Computed values

According to r²SCAN, the (1 0 1) facet of TaNb2Ir intermetallic (space group P42/mmc) (terminated by a half-occupied layer of Nb, with TaNb beneath) has an out-of-plane displacement of outer niobium atoms (positive away from the slab centre) of -0.26 Å.
At the r²SCAN level, the (1 3 -3) facet of lithium tin sulfide (Li2SnS3) (space group C2/c) (Li2SnS3-terminated, with Li2SnS3 beneath) shows an out-of-plane displacement of outer tin atoms (positive away from the slab centre) of -0.19 Å.
According to r²SCAN, the (1 0 3) facet of SrHfPt intermetallic (space group P4/nmm) (Sr-terminated, with Pt (out of HfPt), Hf (out of HfPt) and Sr beneath) has an out-of-plane displacement of outer strontium atoms (positive away from the slab centre) of -0.01 Å.
According to r²SCAN, the (100) surface of FeCo5Al6 (space group Cmmm) (ending in FeCo5Al6 over FeCo5Al6) has an out-of-plane displacement of outer iron atoms (positive away from the slab centre) of 0.14 Å, an out-of-plane displacement of outer cobalt atoms (positive away from the slab centre) of 0.00 Å and an out-of-plane displacement of outer aluminum atoms (positive away from the slab centre) of 0.05 Å.
According to r²SCAN, the (1 0 0) facet of Rh2O3(II)-type aluminum(III) oxide (O-terminated, with Al beneath) has an out-of-plane displacement of outer oxygen atoms (positive away from the slab centre) of -0.08 Å.
At the r²SCAN level, the (1 1 0) facet of Co3GaAl2 intermetallic (space group P4/mmm) (Co3GaAl2-terminated, with Co3GaAl2 beneath) shows an out-of-plane displacement of outer gallium atoms (positive away from the slab centre) of 0.20 Å, an out-of-plane displacement of outer aluminum atoms (positive away from the slab centre) of 0.04 Å and an out-of-plane displacement of outer cobalt atoms (positive away from the slab centre) of -0.04 Å.
According to r²SCAN, the (0 0 1) facet of La2N2Se (space group C2/c) (N-terminated, with La beneath) has an out-of-plane displacement of outer nitrogen atoms (positive away from the slab centre) of -0.52 Å.
According to r²SCAN, the (0 0 1) facet of Mn5SiB2 (space group I4/mcm) (terminated by a half-occupied layer of Si, with 2 Mn beneath) has an out-of-plane displacement of outer silicon atoms (positive away from the slab centre) of 0.08 Å.